Simulation summary

[harmonic transition-state theory on r²SCAN+rVV10//rev-vdW-DF2] reaction Ru(cymene)(chd)* → Ru(chd)* + cymene* on Ru(10-15) precovered with 11.8 H per nm², 1.69 nm² cell, chd: 1,3-cyclohexadiene, cymene: p-cymene (remark: the same calculation in rev-vdW-DF2 missed its lab check on clean surfaces' barriers; the barrier may be far too high, as the path may not begin at the reactant's lowest pose; the barrier may be far too high, as the top wasn't joined to the reactant; no saddle, as the path falls straight to the products; may be too fast, as any rise to the separated fragments isn't counted): log10 γ (reaction probability per gas-phase collision with the surface, no blocking by the layer, 300 °C) = 0.0
[harmonic transition-state theory on optB88-vdW//rev-vdW-DF2] Ir(CH2CHCH2)3* → Ir(CH2CHCH2)2(CH2CHCH)* + H* on Ir(111) precovered with 1.9 CH2CHCH2/nm², 1.61 nm² cell (remark: the same calculation in rev-vdW-DF2 missed its lab check on clean surfaces' barriers; any barrier to entering the layer is left out; may be too fast, as any rise to the separated fragments isn't counted): log10 γ (reaction probability per gas-phase collision with the surface, no blocking by the layer, 300 °C) = -0.9
[harmonic transition-state theory on rev-vdW-DF2] MoO2Br2(a) → MoO2Br(a) + Br(a) on the Mo(321) surface with a preadsorbed bromine density of 6.3 atoms/nm², 1.11 nm² cell (remark: this method missed its lab check on clean surfaces' barriers; the saddle has no imaginary mode on a rigid slab; the layer rearranges into a higher form than its reference, and a lower one may exist; may be too fast, as any rise to the separated fragments isn't counted): log10 γ (reaction probability per gas-phase collision with the surface, no blocking by the layer, 300 °C) = 0.0
[harmonic transition-state theory on optB88-vdW//rev-vdW-DF2] the reaction SiH3N(CH3)2* → SiH2N(CH3)2* + H* on Si-terminated TaSi2(10-12) precovered with 7.9 CH3O per nm², 1.53 nm² cell (remark: the same calculation in rev-vdW-DF2 missed its lab check on clean surfaces' barriers; the layer has a lower arrangement that the search missed; the surface itself rearranges; counts from the reactant's rearranged layer; the top may be too high, as its layer is in a higher form than the reactant's; the search may have missed a lower arrangement of the layer; may include a further rebuilding of the surface; may be too fast, as any rise to the separated fragments isn't counted): log10 γ (reaction probability per gas-phase collision with the surface, no blocking by the layer, 300 °C) = -15.6
[harmonic transition-state theory on r²SCAN+rVV10//rev-vdW-DF2] decomposition of HCOOH* to CHOH* + O* over Rh(111) in the presence of coadsorbed cyclopentadienyl (Cp) at 1.9 nm⁻², 1.57 nm² cell (remark: the same calculation in rev-vdW-DF2 missed its lab check on clean surfaces' barriers; any barrier to entering the layer is left out; the slab's lower magnetic state isn't used): log10 γ (reaction probability per gas-phase collision with the surface, no blocking by the layer, 300 °C) = -4.9
[harmonic transition-state theory on rev-vdW-DF2] reaction SiH2I2* → SiH2I* + I* on Si-terminated NiSi2(111) precovered with 1.7 PF3 per nm², 1.15 nm² cell (remark: this method missed its lab check on clean surfaces' barriers; any barrier to entering the layer is left out; only an estimate, as no saddle converged): log10 γ (reaction probability per gas-phase collision with the surface, no blocking by the layer, 300 °C) = -0.5
[harmonic transition-state theory on rev-vdW-DF2] the reaction Co(Me-amd)2* → Co(Me-amd)* + Me-amd* on Co/Si-terminated CoSi(100) precovered with 14.1 Si per nm², 1.56 nm² cell, Me-amd: N,N'-dimethylacetamidinate (remark: this method missed its lab check on clean surfaces' barriers; the barrier may be far too high, as the path may not begin at the reactant's lowest pose; the surface itself rearranges; the saddle is mainly another motion than the bond's breaking; may be too fast, as any rise to the separated fragments isn't counted; DFT didn't follow the whole path): base-10 logarithm of the reactive sticking coefficient at 300 °C = 0.0
[harmonic transition-state theory on RPBE//rev-vdW-DF2] Si2H6* dissociation to SiH3SiH2* + H* on the Ru/Si termination of CsCl-type RuSi(110), O-precovered at 13.4 nm⁻², 0.97 nm² cell (remark: the layer has a lower arrangement that the search missed; the saddle has no imaginary mode on a rigid slab; the surface itself rearranges; may include a further rebuilding of the surface; any barrier to entering the layer is left out; DFT didn't follow the whole path): log10 γ (reaction probability per gas-phase collision with the surface, no blocking by the layer, 300 °C) = -12.2
[harmonic transition-state theory on optB88-vdW//rev-vdW-DF2] reaction Si2Cl6* → SiCl2SiCl3* + Cl* on Ni-terminated δ-Ni2Si(100) (axes b < a < c) precovered with 1.9 PF3 per nm², 1.05 nm² cell (remark: the same calculation in rev-vdW-DF2 missed its lab check on clean surfaces' barriers; any barrier to entering the layer is left out; may be too fast, as any rise to the separated fragments isn't counted): log10 γ (reaction probability per gas-phase collision with the surface, no blocking by the layer, 300 °C) = 0.0
[harmonic transition-state theory on RPBE//rev-vdW-DF2] the reaction C2H2* → 2 CH* on Al-terminated θ-CuAl2(001) precovered with 5.5 N per nm², 1.46 nm² cell (remark: the barrier may be too high, as the path starts above the reactants' lowest state; the surface itself rearranges; the layer rearranges into a higher form than its reference, and a lower one may exist; any barrier to entering the layer is left out): log10 γ (reaction probability per gas-phase collision with the surface, no blocking by the layer, 300 °C) = -1.6